First-principles data

O-precovered Mo(110) (11.4 O per nm²) with adsorbed Mo(CO)6, 1.75 nm² cell | rev-vdW-DF2 (remark: the layer rearranges into a higher form than its reference, and a lower one may exist; the layer has a lower arrangement that the search missed) | minimum Mo-Mo bond length between adsorbate and surface: 2.94 Å | nearest surface Mo distance from adsorbate C: 2.09 Å | nearest surface Mo distance from adsorbate O: 2.10 Å | longest Mo-C bond length in the adsorbate: 2.23 Å | longest C-O bond length in the adsorbate: 1.36 Å